elementary step CH3CH(CH3)OH* → CH3C(CH3)OH* + H* on the Ru(0001) surface precovered by 3.1 Me-amd nm⁻², 1.59 nm² cell, Me-amd: N,N'-dimethylacetamidinate
functional: rev-vdW-DF2
remark: the barrier may be too high, as the path starts above the reactants' lowest state
carbon-hydrogen distance in the activated complex (bond being broken): 1.50 Å
absolute value of the transition-state imaginary frequency, frozen slab: 814 cm-1
net QTAIM charge on the adsorbate in the transition state: -0.16 e
ZPE(TS) − ZPE(reactant state): -0.16 eV

elementary step CCHCHCHCC* + * → CCCHCHCC* + H* on Rh(100)
functional: rev-vdW-DF2
carbon-hydrogen distance in the activated complex (bond being broken): 1.55 Å
absolute value of the transition-state imaginary frequency, frozen slab: 800 cm-1
net QTAIM charge on the adsorbate in the transition state: -0.94 e
ZPE(TS) − ZPE(reactant state): -0.16 eV

CH2C(ads) → CHC(ads) + H(ads) on Ir(111) at a N precoverage of 3.9 nm⁻², slab area 1.03 × 10⁻¹⁴ cm² per cell
functional: rev-vdW-DF2
carbon-hydrogen distance in the activated complex (bond being broken): 1.64 Å
absolute value of the transition-state imaginary frequency, frozen slab: 982 cm-1
net QTAIM charge on the adsorbate in the transition state: -0.35 e
ZPE(TS) − ZPE(reactant state): -0.20 eV